Calculated properties

r²SCAN+U run on MoRhO4 (I4_1md) finished: maximum local spin magnetic moment μ_spin within a sphere = 0.70 Bohr magnetons, E(best non-AM order) − E(best AM order) = -21 meV per magnetic atom
r²SCAN+rVV10 run on InBiPo (Pnma) finished: In 5s electron count per atom (filled states) = 1.3, mean energy of the filled indium 5s states measured from the valence band edge = -5.44 eV, In 5p electron count per atom (filled states) = 1.7, Bi 6s electron count per atom (filled states) = 1.8, mean energy of the filled bismuth 6s states measured from the valence band edge = -10.54 eV, Bi 6p electron count per atom (filled states) = 3.1
r²SCAN run on Ni2MoV (P4/mmm) finished: atomic volume = 12 Å3/atom
r²SCAN run on IrMnYGe2 (I-4m2) finished: partial DOS of Y 4d states at E_F per eV and Y atom = 0.45, partial DOS of Mn 3d states at E_F per eV and Mn atom = 0.33, partial DOS of Ir 5d states at E_F per eV and Ir atom = 0.40, partial DOS of Ge 4s states at E_F per eV and Ge atom = 0.014, partial DOS of Ge 4p states at E_F per eV and Ge atom = 0.16
r²SCAN+U run on V3TiO8 (P1) finished: avg. Bader vol. (Ti) = 7.2 Å³, avg. Bader vol. (V) = 7.1 Å³, avg. Bader vol. (O) = 13.6 Å³
r²SCAN run on ZrCuSiAs-type ZnLaAsO finished: basal-plane hole effective mass = 0.31 m_e, m*_h,∥c = 2.2 m_e
r²SCAN run on Rb2NaCoC6N6 (P2_1/c) finished: N 2p electron count per atom (filled states) = 3.7, mean energy of the filled nitrogen 2p states measured from the valence band edge = -1.92 eV
r²SCAN run on IrRuYbBa3O9 (P6_3mc) finished: ΔE_f = -2.4 eV per atom